Computed values

NbW2Mo2 [I4mm], neutral W vacancy (8-fold site), 25-atom cell, from the pure elements / PBE / defect formation energy 3.85 eV
Pt3Au2Ag [Amm2], neutral Au vacancy (site 1 of 2), 36-atom cell, from the pure elements / PET-OMat-S (machine-learned potential) / defect formation energy 0.58 eV
monoclinic InGa2AlAs4 [Pm], neutral Ga-on-Al antisite (GaAl), 32-atom supercell, referenced to the pure elements / PBE (remark: doubtful) / defect formation energy 0.28 eV
orthorhombic Ga2AlAs2Sb [Imm2], neutral Ga monovacancy (VGa) (next to 4 As), 30-atom supercell, referenced to the pure elements / PBEsol (remark: doubtful: it includes the strain energy of another functional's geometry) / defect formation energy 3.30 eV
BiSbSe3, neutral Se monovacancy (VSe) (next to 3 Bi and 3 Sb) in a sheet, 35-atom supercell, referenced to the pure elements / WC (remark: doubtful: it includes the strain energy of another functional's geometry) / defect formation energy 2.00 eV
trigonal InAlN2 [P3m1], neutral Al monovacancy (VAl), 36-atom supercell, referenced to the pure elements / PET-OMat-S (machine-learned potential) / defect formation energy 8.23 eV
hcp Re, neutral Re interstitial (Re_i), 36-atom supercell, referenced to the pure elements / CHGNet 0.3.0 (machine-learned potential) (remark: doubtful: the cell's symmetry or starting geometry may have kept it from a lower structure) / defect formation energy 5.41 eV
tetragonal CoNiSi4 [P4/mmm], neutral Si monovacancy (VSi), 24-atom supercell, referenced to the pure elements / PBEsol / defect formation energy 2.43 eV
trigonal NbWMo2S8 [P3m1], neutral Mo monovacancy (VMo) (site 1 of 2), 36-atom supercell, referenced to the pure elements / PBE+D3(BJ) / defect formation energy 6.90 eV
CoPtSi2 [Pmn21], neutral H interstitial, 32-atom cell, from the pure elements / PBEsol / defect formation energy 0.47 eV
Al4Hf3C6 [R-3m], neutral Hf vacancy (site 2 of 2), 52-atom cell, from the pure elements / SevenNet-0 (machine-learned potential) / defect formation energy 7.88 eV
WSSe, neutral W monovacancy (VW) in a sheet, 36-atom supercell, referenced to the pure elements / r2SCAN (remark: doubtful: it includes the strain energy of another functional's geometry) / defect formation energy 6.13 eV
NiO [R-3m], neutral Ni vacancy, 28-atom cell, O-rich / PBEsol (remark: doubtful) / defect formation energy -1.45 eV
rhombohedral YAlO3 [R32], neutral Y interstitial (Y_i), 40-atom supercell, referenced to the pure elements / PET-OMat-S (machine-learned potential) / defect formation energy 2.49 eV
orthorhombic CoNi4Si10 [Immm], neutral Ni monovacancy (VNi) (site 1 of 2), 30-atom supercell, referenced to the pure elements / PBE / defect formation energy 2.48 eV
monoclinic GeSi9 [Cm], neutral Ge-on-Si antisite (GeSi) (site 7 of 9), Si-rich limit, 30-atom supercell / r²SCAN+rVV10 (remark: doubtful: it includes the strain energy of another functional's geometry) / defect formation energy -0.10 eV